Simulation summary

compound; system; theory; remark; result
the reaction Al(CH3)* + H* → Al* + CH4* on Al/Cu-terminated θ-CuAl2(101); -; rev-vdW-DF2; -; "r(Al···C) of the scissile bond in the transition structure 2.16 Å; C–H distance in the transition state, forming bond 1.52 Å; magnitude of the TS imaginary frequency with the slab atoms held fixed 1377 cm⁻¹; total net Bader charge of the adsorbed species in the TS geometry 0.12 e; ΔZPE‡ (forward) -0.04 eV"
solid Cr(C10H10)(CO)3 (C10H10 has SMILES CC1=Cc2ccccc2C1); molecules packed in space group P212121, Z(primitive) = 4; rev-vdW-DF2; "this method missed its lab check on differences between like compounds; melting and decomposition are ignored; this method overstates metal-organics' vapor pressures, on average over tenfold; this functional's sublimation energies depend on the pseudopotentials"; "vapour pressure at 25 °C expressed as log₁₀(p/Pa) -3.1; vapour pressure at 75 °C expressed as log₁₀(p/Pa) -0.3; vapour pressure at 125 °C expressed as log₁₀(p/Pa) 1.9; vapour pressure at 175 °C expressed as log₁₀(p/Pa) 3.5; T_subl at p_sat = 1 Torr 406 K"
polar orthorhombic (Pca21) Hf0.5Zr0.5O2 with La on 6.25% of the cation sites and Cl on 3.12% of the anion sites; stress-free, one quasi-random Hf15Zr15La2O62Cl2 cell, uniform polarization reversal through the tetragonal structure; HSE06 on r²SCAN+rVV10 geometries; the tetragonal structure is distorted; calculated band-gap energy (at the transition state) 5.37 eV
4H-silicon carbide; vanadium substitutional on Si next to a C vacancy, C at the h site, Si at the k site, total moment 0 μB for q = -1 and 1 μB for q = -2, metastable geometry for q = -1; HISS; "may be a broken-symmetry spin state; such barriers missed their lab check, and real ones can be far lower"; "classical electron capture barrier at charge -1 from the configuration coordinate diagram 0.17 eV; activation barrier for capture of an electron at charge -1, Marcus model 0.14 eV; Marcus barrier for hole capture in charge state -2 2.10 eV"
amorphous SiO2 with a surface F coverage of 4.1 nm⁻²; etch step (*O)3SiF + CF2(g) → (*O)2SiF-CF2-*O (CF2 inserting into the Si-O back bond), initial bond lengths at the reacting Si: Si–F 1.56, Si–O 1.61, 1.62 and 1.64 Å, cleaved bond 1.62 Å, 1.45 nm² supercell; r²SCAN+rVV10; "one patch of a glass that a learned potential made; one site of one small amorphous model; the surface is metastable, as it has a lower form"; "length of the newly formed Si–C bond in the product 1.93 Å; length of the newly formed O–C bond in the product 1.38 Å"
amorphous In2O3 capped with amorphous HfO2; "Hf atom (bonded to 6 O at 2.02 to 2.23 Å; 3.3 Å from the defect's centre; 0.6 Å into the amorphous HfO2 from the interface) at an O vacancy with added N (charge +5; 1.6 Å into the amorphous In2O3 from the interface) in a stack"; HSE06 ΔSCF; "atoms' shifts narrowly missed their lab check; one small model of the interface; includes a wider rearrangement of the stack; atoms move off their sites; the frozen core made Hf's shifts 21% too large in test molecules"; Hf 4f core-level shift relative to the same atom in the defect-free structure 0.68 eV
hydroxylated α-Al2O3(0001), with 15.3 bridging OH per nm²; "reaction O-H* + (O)2Zr(NEtMe)2* → (O)3Zr(NEtMe)* + HNEtMe (later ligand exchange; following O-H* + Zr(NEtMe)4 → O-Zr(NEtMe)3* + HNEtMe and then O-H* + O-Zr(NEtMe)3* → (O)2Zr(NEtMe)2* + HNEtMe; the grafted Zr is bonded to two O and one OH of the surface), 1.37 nm² surface cell"; RPBE//r²SCAN+rVV10; not checked against measurements; "reaction energy ΔE with the products at infinite separation -0.97 eV; ΔEr (to separated products, best site found) -1.05 eV; ΔE to the adsorbed products (before desorption) -0.66 eV; energy required to desorb the gaseous product -0.30 eV"
Sn-doped BP (F-43m, 6.25% of B sites substituted, 2.7×10²¹ cm⁻³); periodic charge-neutral doping, pristine r2SCAN lattice constants, SOC not included; TASK on r²SCAN geometries; "not checked against measurements; the Fermi level is uncertain"; Fermi energy EF above the conduction-band minimum (CBM) 0.522 eV